Computed values

Calculations on Bi₂Ga₂Al₂O₉ (No. 55) with a calculation of effective masses (r2SCAN on HSE06's structure, without spin-orbit coupling) yield a separation ΔE between the top valence band and the next lower band at the hole band edge of 0.25 eV.
Calculations on GaS (No. 166) with a calculation of effective masses (r2SCAN on HSE06+D3's structure, without spin-orbit coupling) yield a separation ΔE between the top valence band and the next lower band at the hole band edge of 1.70 eV.
With a calculation of effective masses (r2SCAN on HSE06's structure, without spin-orbit coupling), we obtain for MgBe₂Se₃ (No. 9) a separation ΔE between the top valence band and the next lower band at the hole band edge of 0.05 eV.
With a calculation of effective masses (r2SCAN on HSE06's structure, without spin-orbit coupling), we obtain for Zr₃GeO₈ (No. 121) a separation ΔE between the top valence band and the next lower band at the hole band edge of 0.00 eV.
Calculations on Al₁₇O₂₁N₃ (No. 1) with a calculation of effective masses (r2SCAN on HSE06's structure, without spin-orbit coupling) yield a separation ΔE between the top valence band and the next lower band at the hole band edge of 0.26 eV.
Calculations on YAlCO (R-3m) with a calculation of effective masses (r2SCAN on HSE06's structure, without spin-orbit coupling) yield a separation ΔE between the top valence band and the next lower band at the hole band edge of 0.00 eV.
Calculations on 2H-GaAs with a calculation of effective masses (r2SCAN on HSE06's structure, without spin-orbit coupling) yield a separation ΔE between the top valence band and the next lower band at the hole band edge of 0.00 eV.
With a calculation of effective masses (r2SCAN on HSE06's structure, without spin-orbit coupling), we obtain for InAlTe3 (Cc) a separation ΔE between the top valence band and the next lower band at the hole band edge of 0.63 eV.
With r2SCAN+rVV10, we obtain for AgAl₃As₂Te₂ (No. 115) a separation ΔE between the top valence band and the next lower band at the hole band edge of 1.43 eV, a minimum splitting between the top two valence bands near the VBM of 0.00 eV and a magnitude of the exchange splitting of the valence band edge of 0.00 eV.
Calculations on trigonal K₂GeF₆ with a calculation of effective masses (r2SCAN on HSE06's structure, without spin-orbit coupling) yield a separation ΔE between the top valence band and the next lower band at the hole band edge of 0.03 eV.
Calculations on Hf₂ZrN₄ (No. 62) with a calculation of effective masses (r2SCAN on HSE06's structure, without spin-orbit coupling) yield a separation ΔE between the top valence band and the next lower band at the hole band edge of 0.39 eV.
Calculations on Ga₂AlN₃ (No. 36) with a calculation of effective masses (r2SCAN on HSE06's structure, without spin-orbit coupling) yield a separation ΔE between the top valence band and the next lower band at the hole band edge of 0.02 eV.